Simulation summary

Compound; Space group; Case; Theory; Remark; a_iso(²⁷Al) [MHz]; ²⁷Al anisotropic hyperfine constant b (A∥ = a + 2b) [MHz]
wurtzite aluminium nitride; P6₃mc, no. 186; Zr–Ga defect pair (Zr_Al–Ga_Al), charge 0, spin 1/2, about Cs symmetry, nucleus: Al with 4 N at 1.87 to 1.93 Å, 2.93 Å from the atom with the most spin, mean of 2 alike; HSE; the isotropic part lacks core polarization; 4.40; -0.63
theta-aluminum(III) oxide; -; Si–Mg defect pair (Si_Al–Mg_Al), charge -1, spin 1/2, on the Al site with 4 O at a mean 1.77 Å and the Al site with 6 O at a mean 1.93 Å, about C1 symmetry, nucleus: Al with 4 O at 1.77 to 1.82 Å, 2.56 Å from the atom with the most spin; r²SCAN on HSE06 geometries; "this charge is never the stable one; the isotropic part lacks core polarization"; 133; 14.2